Computed values

C32H30O8S2 [P-1, #2] was studied in vdW-DF-cx, where its theoretical minimum vertical band gap equals 0.743 eV. VSi4C5 [R3m, #160] was studied in MACE-MPA-0 (machine-learned potential), where its formation enthalpy equals -0.18 eV/atom. Within HSE06, ordered Mg0.8Hg0.2Se [R-3m, #166] is found to have a theoretical minimum vertical band gap of 1.484 eV and a median photon energy of the optical transitions of 5.909 eV. Ru2CoNiAl4 [P4mm] was studied in MACE-MPA-0 (machine-learned potential), where its cell volume per atom equals 12.8 Å³ per atom. Within HSE06+D3, CI5NS2 [P-1, #2] is found to have a theoretical energy band gap of 2.48 eV. In3GaAs2Sb2 [Pmm2, #25] (-0.5% axial strain in the [010] direction) was studied in r²SCAN, where its unit cell dimension a equals 4.390 Å, its unit cell dimension b equals 4.392 Å, its unit cell dimension c equals 12.53 Å, its ρ equals 5.552 g/cm3, its mean nearest-neighbour distance equals 2.652 Å and its shortest As–neighbor distance in the first coordination shell equals 2.557 Å. InBAsSb [P4/mmm] was studied in PBEsol, where its cell volume per atom equals 20.1 Å³ per atom. C6H4S4 [P-1, #2] (pressure: 4.5 GPa) was studied in rVV10 (remark: doubtful: the cell isn't fully relaxed), where its theoretical minimum vertical band gap equals 1.244 eV. Co2Ni9As [P4/mmm, #123] (-2.4% (001) biaxial strain) was studied in CHGNet 0.3.0 (machine-learned potential), where its energy difference ΔE with respect to the unstrained lattice equals 5.732 meV per atom and its average in-plane stress (tensile positive) equals -3.685 GPa. ZrSnSSe3 [Cm] (+0.8% biaxial strain in the (100) plane) was studied in HSE06+D3(BJ), where its cell volume per atom equals 24.2 Å³ per atom. Within r²SCAN+D3(BJ), AgNCO [Pm] (Pm order with 0% unlike pairs) is found to have a density of states within about 0.4 eV of the Fermi energy of 0.107 states/eV per atom and an energy difference ΔE with respect to the P21/m ordered configuration of 249.3 meV per atom. Within MACE-MPA-0 (machine-learned potential), MnRuNi2Al4 [P4/mmm] is found to have a G_H of 77.81 GPa, an aggregate Young's modulus Y (VRH) of 200.9 GPa, an elastic constant C11 of 289.9 GPa, an elastic constant C12 of 75.74 GPa, an elastic constant C13 of 125.7 GPa and an elastic constant C33 of 209.7 GPa. Within N12-SX, HfZr3Se6Te2 [P3m1] (at 4.5 GPa) is found to have a density of states within about 0.4 eV of the Fermi energy of 0.144 states/eV per atom. WC [P63/mmc] was studied in WC (remark: doubtful), where its average Fermi velocity equals 3.544 10⁵ m/s. SiI3 [R-3, #148] was studied in HSE06+D3, where its theoretical energy band gap equals 3.98 eV. Within r²SCAN+rVV10, TaB2 [P6/mmm] (on the lattice of CrB2) is found to have a θ_D^el of 815.7 K.